DFT results

r2SCAN run on monoclinic Ga2S3 (space group Cc) finished: r2SCAN high-frequency relative permittivity = 5.47; vs measured: Ga2S3 (γ, F-43m): electronic permittivity = 5.8 (298 K, infrared reflectivity)